First-principles data

| Formula | Case | Functional | Remark | Result |
|---|---|---|---|---|
| bare monoclinic ZrO2(001) | etch step NF3(g) → F (on 2 Zr) + NF2 (near the surface, with no covalent bond to it) (NF3 breaking its N-F bond), 1.07 nm² cell | r2SCAN+rVV10 | the surface is metastable, as it has a lower form | F-N separation at the saddle point (bond broken in the reaction) 1.83 Å; lower bound on ν‡, the imaginary frequency at the saddle point 406 1/cm |
| bare GaAs(110) | etch step NF3(g) → F (on 1 Ga) + NF2 (on 1 As) (NF3 breaking its N-F bond), 1.35 nm² cell | r2SCAN+rVV10 | - | scissile F–N bond length in the transition structure 1.58 Å; ν_imag(TS) (lower bound) 274 1/cm |